First-principles data

(Y, Nb)-codoped t-ZrO₂ (P42/nmc) with dopants on 6.25% and 6.25% of cation sites, respectively, film constrained in plane to the (001) net of the polar phase, biaxially strained by 0%, own lowest-energy orientation, alloy modeled by one Zr₂₈Y₂Nb₂O₆₄ SQS by HSE06 on r2SCAN+rVV10 geometries (remark: the same calculation in r2SCAN+rVV10 missed its lab check) → energy relative to the polar Pca21 film 18.9 meV per formula unit
HfO₂, polar orthorhombic phase (Pca21), εxx = εyy = -3% referred to the polar phase's (001) plane, this phase's own lowest-energy orientation by HSE06 on r2SCAN+rVV10 geometries (remark: not checked against measurements) → energy relative to the polar Pca21 film -77.4 meV per formula unit
vacancy-compensated Ga-doped Hf₀.₅Zr₀.₅O₂ in the antipolar Pbca structure, 6.25% Ga on cation sites, 1.56% V_O on O sites, film constrained in plane to the (111) net of the polar phase, biaxially strained by -1%, own lowest-energy orientation, alloy modeled by one Hf₁₅Zr₁₅Ga₂O₆₃ SQS by r2SCAN+rVV10 (remark: not checked against measurements) → energy relative to the polar Pca21 film -5.7 meV per formula unit
Sr-doped Pbcn HfO₂ (3.12 cat.% Sr) with compensating O vacancies on 1.56% of O sites, film constrained in plane to the (001) net of the polar phase, biaxially strained by -1%, own lowest-energy orientation, alloy modeled by one Hf₃₁SrO₆₃ SQS by GGA-PBEsol (remark: not checked against measurements) → energy relative to the polar Pca21 film 67.3 meV per formula unit
antipolar orthorhombic (Pbca) ZrO2 with Ca on 3.12% of the cation sites and compensating vacancies on 1.56% of the O sites, clamped to the polar phase's (001) plane at +2% biaxial strain, in its own lowest orientation, one quasi-random Zr31CaO63 cell by r²SCAN (remark: not checked against measurements) → energy relative to the polar Pca21 film -16.9 meV per formula unit
polar orthorhombic (Pca21) Hf0.5Zr0.5O2 with Ge on 6.25% of the cation sites, clamped to the polar phase's (001) plane at -2% biaxial strain, in its own lowest orientation, one quasi-random Hf15Zr15Ge2O64 cell by r²SCAN (remark: not checked against measurements) → energy relative to the polar Pca21 film -5.6 meV per formula unit
Ce-substituted Hf₀.₅Zr₀.₅O₂ with the tetragonal P42/nmc structure and an Ce cation fraction of 6.25%, film constrained in plane to the (111) net of the polar phase, biaxially strained by -2%, own lowest-energy orientation, alloy modeled by one Hf₁₅Zr₁₅Ce₂O₆₄ SQS by HSE06 on r2SCAN+rVV10 geometries (remark: the same calculation in r2SCAN+rVV10 missed its lab check; the tetragonal cell is distorted, and is tetragonal only on average) → energy relative to the polar Pca21 film 0.6 meV per formula unit
Ti-substituted ZrO₂ with the tetragonal P42/nmc structure and an Ti cation fraction of 6.25%, film constrained in plane to the (001) net of the polar phase, biaxially strained by -3%, own lowest-energy orientation, alloy modeled by one Zr₃₀Ti₂O₆₄ SQS by HSE06 on r2SCAN+rVV10 geometries (remark: the same calculation in r2SCAN+rVV10 missed its lab check) → energy relative to the polar Pca21 film -14.9 meV per formula unit
monoclinic (P21/c) HfO2 with Ce on 6.25% of the cation sites, clamped to the polar phase's (111) plane at 0% biaxial strain, in its own lowest orientation, one quasi-random Hf30Ce2O64 cell by r²SCAN (remark: not checked against measurements; the monoclinic phase is strongly distorted) → energy relative to the polar Pca21 film 24.2 meV per formula unit
HfO₂ with the monoclinic P21/c structure, Ba acceptors on 3.12% of the cation sublattice, O-site vacancies (1.56%) providing charge compensation, film constrained in plane to the (111) net of the polar phase, biaxially strained by +1%, own lowest-energy orientation, alloy modeled by one Hf₃₁BaO₆₃ SQS by HSE06 on r2SCAN+rVV10 geometries (remark: not checked against measurements) → energy relative to the polar Pca21 film 40.8 meV per formula unit
polar orthorhombic (Pca21) ZrO2 with Mg on 3.12% of the cation sites and compensating vacancies on 1.56% of the O sites, clamped to the polar phase's (001) plane at +1% biaxial strain, in its own lowest orientation, one quasi-random Zr31MgO63 cell by r²SCAN (remark: not checked against measurements) → energy relative to the polar Pca21 film -5.2 meV per formula unit
Hf₀.₅Zr₀.₅O₂ with the monoclinic P21/c structure, Gd acceptors on 6.25% of the cation sublattice, O-site vacancies (1.56%) providing charge compensation, film constrained in plane to the (001) net of the polar phase, biaxially strained by -3%, own lowest-energy orientation, alloy modeled by one Hf₁₅Zr₁₅Gd₂O₆₃ SQS by r2SCAN+rVV10 (remark: not checked against measurements) → energy relative to the polar Pca21 film -6.3 meV per formula unit
antipolar orthorhombic (Pbca) ZrO₂ doped with 6.25 cat.% Ce, film constrained in plane to the (001) net of the polar phase, biaxially strained by -2%, own lowest-energy orientation, alloy modeled by one Zr₃₀Ce₂O₆₄ SQS by HSE06 on r2SCAN+rVV10 geometries (remark: not checked against measurements) → energy relative to the polar Pca21 film -28.5 meV per formula unit
HfO₂ with the monoclinic P21/c structure, Mg acceptors on 3.12% of the cation sublattice, O-site vacancies (1.56%) providing charge compensation, film constrained in plane to the (001) net of the polar phase, biaxially strained by -2%, own lowest-energy orientation, alloy modeled by one Hf₃₁MgO₆₃ SQS by GGA-PBEsol (remark: not checked against measurements) → energy relative to the polar Pca21 film -48.0 meV per formula unit
Ti-substituted Hf₀.₅Zr₀.₅O₂ with the tetragonal P42/nmc structure and an Ti cation fraction of 6.25%, film constrained in plane to the (111) net of the polar phase, biaxially strained by -1%, own lowest-energy orientation, alloy modeled by one Hf₁₅Zr₁₅Ti₂O₆₄ SQS by LDA (remark: the same calculation in r2SCAN+rVV10 missed its lab check; the tetragonal cell is distorted, and is tetragonal only on average) → energy relative to the polar Pca21 film 27.0 meV per formula unit
tetragonal (P42/nmc) Hf0.5Zr0.5O2 with Ca on 3.12% of the cation sites and compensating vacancies on 1.56% of the O sites, clamped to the polar phase's (111) plane at -1% biaxial strain, in its own lowest orientation, one quasi-random Zr16Hf15CaO63 cell by GGA-PBEsol (remark: the same calculation in r2SCAN+rVV10 missed its lab check; the tetragonal cell is distorted, and is tetragonal only on average) → energy relative to the polar Pca21 film 26.1 meV per formula unit